formula; space group; system; method; remark; density [g/cm³]; mean distance to the nearest neighbour [Å]; lattice constant a [Å]; lattice constant c [Å]; mean distance from Co to its 8 nearest neighbours [Å]; mean distance from Fe to its 8 nearest neighbours [Å]
Mn4FeCoGe2; P-4m2; 2/2 superlattice; DFT (PBEsol); doubtful; 8.864; 2.439; 3.988; 11.30; 2.449; 2.439